DFT results

Calculations on a suspended 4-cation-layer-thick TiO2 membrane cut parallel to the (110) plane of anatase (I41/amd) (bare) with r2SCAN on r2SCAN+rVV10 geometries (remark: not checked against measurements; these methods wrongly put other TiO2 phases below rutile) yield an energy relative to the bulk rutile (P42/mnm) phase of 888.9 meV per cation and an energy of the crystal that it was cut from relative to the bulk rutile (P42/mnm) phase of -42.5 meV per cation.